Calculated properties

DFT-r2SCAN gives As1 Ga1 Sr1 in P3m1 a computed band gap E$_g$ of 0.42 eV. DD-RSH-CAM gives Cu1 Lu1 O1 S1 in P4/nmm (at 5 GPa) a computed band gap E$_g$ of 3.42 eV. DFT-HSE06 gives Al3 Rh1 in Cmcm a computed band gap E$_g$ of 0.00 eV. TASK predicts that GaAl3As4 in P-4m2 has a computed band gap E$_g$ of 2.44 eV. As measured, Ga0.25Al0.75As (alloy, F-43m) has a band gap of 2.0 eV (300 K, indirect, Schottky barrier photoresponse).